First-principles data

When N on O's site next to Y on Ti's site in anatase TiO2 (I41/amd) (in its lowest form at each charge) is calculated with HSE (remark: the pair may not be bound; not checked against measurements), the formation energy change ΔE$_{form}$ at the VBM for defect charge -2 and a -1.5% hydrostatic change in cell volume is 358 meV, the E$_{form}$(ε$_{biax}$ = -2%) − E$_{form}$(ε$_{biax}$ = 0), (001) plane, q = -2, E$_{F}$ = E$_{V}$ is 568 meV and the formation energy at -1% strain under [100] uniaxial stress relative to the unstrained crystal, charge state -2, energetically most favourable orientation, Fermi level at the valence band maximum is 103 meV.
When the Li$_{\mathrm{Ga}}$–Sn$_{\mathrm{Ga}}$ pair in hexagonal GaN (energetically preferred configuration in each charge state) is calculated with HSE (remark: the spin is unsure; not checked against measurements), the formation energy change ΔE$_{form}$ at the VBM for defect charge +1 and a -1.5% hydrostatic change in cell volume is 171 meV, the formation energy change ΔE$_{form}$ at the VBM for defect charge +1 and a +1.5% hydrostatic change in cell volume is -175 meV, the E$_{form}$(ε$_{biax}$ = -2%) − E$_{form}$(ε$_{biax}$ = 0), (001) plane, q = +1, E$_{F}$ = E$_{V}$ is 372 meV, the E$_{form}$(ε$_{biax}$ = +2%) − E$_{form}$(ε$_{biax}$ = 0), (001) plane, q = +1, E$_{F}$ = E$_{V}$ is -328 meV, the formation energy at -1% strain under [100] uniaxial stress relative to the unstrained crystal, charge state +1, energetically most favourable orientation, Fermi level at the valence band maximum is 96 meV and the formation energy at +1% strain under [100] uniaxial stress relative to the unstrained crystal, charge state +1, energetically most favourable orientation, Fermi level at the valence band maximum is -45 meV.
When the Pt$_{\mathrm{Si}}$–Te$_{\mathrm{Si}}$ pair in diamond cubic Si (energetically preferred configuration in each charge state) is calculated with HSE, the formation energy change ΔE$_{form}$ at the VBM for defect charge +1 and a -1.5% hydrostatic change in cell volume is 104 meV, the formation energy change ΔE$_{form}$ at the VBM for defect charge +1 and a +1.5% hydrostatic change in cell volume is -102 meV, the change in defect formation energy at -2% biaxial strain in the (001) plane, most favorable orientation, charge state +1, Fermi level at the VBM is 129 meV, the change in defect formation energy at +2% biaxial strain in the (001) plane, most favorable orientation, charge state +1, Fermi level at the VBM is -145 meV, the formation energy at -1% strain under [110] uniaxial stress relative to the unstrained crystal, charge state +1, energetically most favourable orientation, Fermi level at the valence band maximum is 20 meV and the formation energy at +1% strain under [110] uniaxial stress relative to the unstrained crystal, charge state +1, energetically most favourable orientation, Fermi level at the valence band maximum is -53 meV.
When Ga on Si's site next to Ga on Si's site in alpha-quartz SiO2 (P3221) (in its lowest form at each charge) is calculated with HSE (remark: not checked against measurements), the formation energy relative to the unstrained crystal at -1.5% hydrostatic volume strain, defect charge 0 is 78 meV, the formation energy relative to the unstrained crystal at +1.5% hydrostatic volume strain, defect charge 0 is -76 meV, the change in defect formation energy at -2% biaxial strain in the (001) plane for charge state 0 is 275 meV, the change in defect formation energy at +2% biaxial strain in the (001) plane for charge state 0 is -280 meV, the change in defect formation energy at -1% strain under uniaxial stress along [100] for charge state 0, most favorable orientation is 27 meV and the change in defect formation energy at +1% strain under uniaxial stress along [100] for charge state 0, most favorable orientation is -94 meV.